First-principles data

When a phosphorus–vacancy defect pair (P_Si–Vac_Si) in α-quartz SiO2 (q = -3, point group C1) is calculated with HSE06 at r2SCAN's lattice (remark: further local modes may be missing), the bond length P-O (the shortest at the defect) is 1.446 Å.